DFT results

monoclinic ordered Sc₀.₈In₀.₂N (C2/m), (110) slab, d_slab = 12.1 Å / PBEsol / surface energy 2.6 J/m2
monoclinic BiSb₃SeTe₅ (Cm) / PBE / volume 34 Å³/atom
trigonal CdH₂SnSr (P3m1), (112̄0) slab, d_slab = 9.5 Å / HSE06 / ionization energy 4.5 eV
rhombohedral GaIn₂O₆Sc (R3) / r2SCAN / transverse speed of sound in a polycrystal 3.573 km/s / elastic Debye temperature 525.7 K